Calculated properties

TM run on K2PbSnAs2 (space group P3m1), (11-20) surface, 8.4 Å film (remark: doubtful: it includes the strain energy of another functional's geometry) finished: surface energy = 0.47 J/m²
PBEsol+DMFT run on Nb3Pd, film with its surfaces parallel to the (010) planes, roughly 9 Å in thickness, corresponding to a {110} face of the cubic parent finished: largest lasting moment of a d shell in the paramagnet = 0.228 μB, largest instantaneous moment of a d shell = 1.806 μB, mass enhancement of the quasiparticles = 1.149
r2SCAN+D3(BJ)-ATM+SOC run on Ta2W2S7Te (space group P3m1, No. 156), Nb incorporated on the W sublattice (next to 3 S and 3 Te), 1 out of 8 (remark: doubtful: it includes the strain energy of another functional's geometry) finished: substitution energy = -1.06 eV
HSE06 run on Zr2PdSe6(100) slab (space group C2/m, No. 12), slab thickness = 9.9 Å (remark: doubtful: this k-mesh is coarse for a metal) finished: ionization potential = 5.11 eV
HSE06 run on MgPbSe2(100) slab (space group C2/m, No. 12), slab thickness = 16.2 Å finished: calculated smallest direct gap = 1.802 eV
r2SCAN run on TiGa (space group P-1), neutral Ga interstitial, 32-atom cell, Ti-rich finished: defect formation energy = 2.58 eV
BLYP run on CuIrS2, film with its surfaces parallel to the (11-20) planes, about 14 Å thick, orientation given in the ordered crystal's axes, with rhodium in place of the outermost iridium finished: electron affinity = 4.76 eV
BEEF-vdW run on SnGe11 (space group P-4m2, No. 115), neutral missing Ge atom (site 1 of 6), germanium-rich, 24 atoms/cell (remark: doubtful: it includes the strain energy of another functional's geometry) finished: defect formation energy = 2.05 eV
HSE03 run on AgCu3Al12 (space group Fmmm, No. 69), Fe incorporated on the Cu sublattice (next to 4 Ag and 8 Al), 1 out of 6 finished: density of states within about 0.4 eV of the Fermi level = 0.282 states/eV per atom
r2SCAN run on MnAu4Al2 (space group I4/mmm) finished: density of states within about 0.4 eV of the Fermi level = 0.358 states/eV per atom, largest spin moment on one atom = 3.885 μB
PBEsol+DMFT run on Mn2CoSn (space group F-43m), Mo substituting for Mn (next to 4 Co and 4 Mn), 1 in 16 finished: largest lasting moment of a d shell in the paramagnet = 3.190 μB, largest instantaneous moment of a d shell = 3.420 μB
r2SCAN+D3(BJ) run on NaCaClBr2 (space group Cmcm, No. 63) (remark: doubtful: it includes the strain energy of another functional's geometry) finished: energy of formation = -2.36 eV per atom